Calculated properties

compound	symmetry	system	theory	remark	result
monoclinic HfO2	P21/c	F on O's site next to In on Hf's site, on the O site with 3 Hf neighbours at a mean 2.08 Å, net spin 1 μB at charge -1 and 0 μB at charge -2	HSE06	one charge is never the lowest (negative U); it has rearranged away from the named sites; such values missed their lab check	relaxation energy (charge -1, from the geometry of charge -2) 2.29 eV
a-InGaO (In:Ga = 1:2)	-	H atom (of a hydroxyl; nearest O at 0.971 and 2.37 Å; its O has Ga at 1.96 Å (which has 5 O), In at 2.23 Å (6 O)) at interstitial H (charge +1; as a hydroxyl; nearest metals Ga at 2.5 Å, Ga at 2.7 Å, Ga at 2.7 Å, In at 2.7 Å and Ga at 3.3 Å)	r2SCAN	such values missed their lab check, which had only other elements; a learned potential made the glass	quadrupole coupling C_Q of ²H 0.281 MHz; field-gradient asymmetry η 0.06
α-Ga₂O₃	-	Zn_Ga, orientation-averaged, defect charge +1, spin moment 2 μB, concentration 1·10²⁰ cm⁻³, neglecting scattering by free electrons and holes	r2SCAN + T-matrix and Boltzmann transport	this method missed its lab check on dopants that give free carriers; leaves out scattering by the defect's spin or reorientation; the change in the bonds probably reaches beyond the atoms calculated; sensitive to a small gap between the defect's levels	lattice thermal conductivity at 300 K (with only the defect's mass change) 16.3 W/(m K)
CHCC on Al/Ir-terminated IrAl(110) with 15.6 preadsorbed Al atoms/nm²	-	simulation cell of 1.02 nm² in the surface plane	rev-vdW-DF2	this method missed its lab check on clean surfaces; the surface itself rearranges	formation energy (against CH4(g) and H2(g)) 4.94 eV; change in adsorption energy from the clean surface (positive if weaker) -0.26 eV
initially clean monoclinic WO₃(001) with 3.7 HCl per nm² adsorbed	-	lateral cell area of 1.08 nm²	r2SCAN+rVV10	-	mean Bader charge before the modification (surface O bonded to 1 H of the added atoms) -0.79 e; mean Bader charge after the modification (surface O bonded to 1 H of the added atoms) -1.07 e
transition state of the gas-phase reaction MoH2Cp2 + Si(CH3)(OSiH3)3 → MoH2(CH3)Cp + Si(OSiH3)3(cyclo[CHCHCHCHCH])	-	singlet path, step 2 of 2; second reactant: a molecular model of a methyl; surface modeled: a low-k organosilicate	ωB97X-D3(BJ)	-	Si-C distance (bond that the reaction forms) 2.07 Å; Si-C Mayer bond order (bond that the reaction forms) 0.66
tetragonal PbTiO₃	P4mm, No. 99	Cd_Pb, using elemental reference phases for the atomic chemical potentials	r2SCAN with HSE06 band edges	not checked against measurements	formation energy with Fermi level in mid gap 0.58 eV; most stable charge with Fermi level in mid gap 0.00 e
rock-salt PbSe	Fm3̄m, No. 225	Au_Pb	DD-RSH-CAM + a hydrogenic model with r2SCAN's band mass	spin-orbit coupling matters here, and is left out; less sure for a partly filled d or f shell; this method missed its lab check	transition level above valence band (0/-1) 0.00 eV; transition level below conduction band (0/-1) 0.54 eV
α-quartz SiO2	P3221	P on Si's site next to a vacancy of Si, net spin 1 μB at charge 0 and 0 μB at charge -1, in a metastable form at charge -1	HSE06	such values missed their lab check	relaxation energy (charge 0, from the geometry of charge -1) 2.03 eV; relaxation energy (charge -1, from the geometry of charge 0) 2.36 eV
gas-phase dissociation MnCp(CO)(PF3) → MnCp(PF3) + CO	-	-	ωB97M-V//ωB97X-D3(BJ)	not checked against measurements; a ground state's spin is unsure	bond dissociation energy at 0 K 1.10 eV
α-Al2O3	R-3c	interstitial Ru, charge +1, spin 1/2, about Ci symmetry, nucleus: Al with 6 O at 1.81 to 2.13 Å and 1 Ru at 2.24 Å, 2.24 Å from the atom with the most spin, mean of 2 alike	DD-PBE0 on HSE06 geometries	-	quadrupole coupling eQVzz/h of ²⁷Al -7.22 MHz; net spin on the atom (in its Voronoi cell) -0.004 electrons
rutile GeO₂	-	Co_Ge, net spin moment: 0 μB for charge -1, 1 μB for charge -2, metastable defect configuration for charge -2	HISS	a lower electronic state was found; such values missed their lab check	vertical photoionization energy (electron release from charge -2) 2.22 eV; vertical emission energy if radiative (hole capture at charge -2) 2.82 eV